When Cd5Au (P-62m) is calculated with HSE06, the calculated band gap is 0.0 eV.